Simulation summary

compound & symmetry & case & theory & remark & result \\
\hline
GeNbTe4 & - & V_Ge^{×} defect in a sheet, periodic cell with 36 atoms & PBEsol & - & DOS near EF (about ±0.4 eV) 0.387 states/eV per atom \\
Cu3GaHf2 & Fmmm & - & r2SCAN+SOC & - & DOS near EF (about ±0.4 eV) 0.647 states/eV per atom \\
In2PdPtTi2 & P-6m2 & Ga_In defect (next to 3 Pd, 2 Pt and 6 Ti), 1 out of 12 & r2SCAN+SOC & - & DOS near EF (about ±0.4 eV) 0.683 states/eV per atom \\
MnAuCu6 & P-6m2 & neutral Cu vacancy (site 1 of 2), 24-atom cell & PBEsol & not the ground state & DOS near EF (about ±0.4 eV) 0.450 states/eV per atom; spin polarization near the Fermi level -30.71 %; total spin magnetic moment of the cell 11.72 Bohr magnetons; maximum spin magnetic moment on a single atom 3.765 Bohr magnetons \\
AuFe2Hf5 & I4/mcm & - & r²SCAN & - & DOS near EF (about ±0.4 eV) 0.789 states/eV per atom \\
Cu2SnTe3 & Cm & Pt_Sn defect, 1 out of 5 & PBEsol & - & DOS near EF (about ±0.4 eV) 0.328 states/eV per atom \\
AgCo & P-3m1 & - & PBEsol & - & DOS near EF (about ±0.4 eV) 0.915 states/eV per atom; spin polarization near the Fermi level -66.02 %; maximum spin magnetic moment on a single atom 1.787 Bohr magnetons \\
NSn3Zr5 & P6_3/mcm & - & r²SCAN & - & DOS near EF (about ±0.4 eV) 0.501 states/eV per atom \\
InS4Sc2 & I4_1/amd & - & WC & - & DOS near EF (about ±0.4 eV) 0.389 states/eV per atom \\
Mo5Nb5Si6 & P1 & - & HSE06 & - & DOS near EF (about ±0.4 eV) 0.438 states/eV per atom \\
CuInMgPt & F-43m & Pd_Cu defect, 1 out of 8 & HSE06 & - & DOS near EF (about ±0.4 eV) 0.268 states/eV per atom \\
disilicon carbide (Si2C) & Cm & S_C defect (site 1 of 4), 1 out of 12 & mBEEF & - & DOS near EF (about ±0.4 eV) 0.044 states/eV per atom \\